Computed values

We ran DFT-PBEsol on the Σ3 (112) symmetric tilt grain boundary about the [1-10] axis in CsCl-type NiAl, with Mo substituting for Ni (1.24 solute atoms per nm²) (remark: not checked against measurements) and found that its ΔE_seg, most stable site, referenced to the like site in bulk NiAl (negative for binding) is -0.33 eV.